First-principles data

| crystal | space group | system | method | remark | total magnetic moment per cell [μB] | largest atomic spin magnetic moment [μB] |
|---|---|---|---|---|---|---|
| Al3As2Sb | I-4m2, tetragonal | neutral Al-on-Sb antisite (AlSb), 30 atoms/cell | r2SCAN+D4 | - | 2 | 0.163 |
| ordered In0.5Ga0.5S0.5Se0.5 | - | Pb-on-In substitution (PbIn) in a sheet, 1 out of 9 | BLYP+D3 | doubtful: the moment doesn't fit the electron count, so bands are partly filled on this k-mesh | 0.500 | 0.112 |
| C40 CrSi2 | - | neutral Si vacancy (VSi), 27 atoms/cell | DFT (PBE) | doubtful: the moment doesn't fit the electron count, so bands are partly filled on this k-mesh | 3.555 | 0.680 |
| Cd5HgS5Se | P3m1 | neutral Cd vacancy (site 1 of 5), 36-atom cell | PBE+D3(BJ) | doubtful | 0.320 | 0.051 |
| B20 CoSi | P213 | In substituting for Si, 1 in 16 | DFT (PBEsol) | doubtful | 0.287 | 0.027 |
| 15R-SiC | - | neutral Si vacancy (VSi) (site 2 of 5), 70 atoms/cell | LAK | - | 2 | 0.382 |
| MgZn2O3 | P1, triclinic | neutral Zn vacancy (VZn) (site 1 of 4), 24 atoms/cell | DFT (PBE) | - | 1.998 | 0.348 |
| WTe2 | - | P-on-Te substitution (PTe) in a sheet, 1 out of 24 | DFT (PBEsol) | doubtful: the moment doesn't fit the electron count, so bands are partly filled on this k-mesh | 0.885 | 0.072 |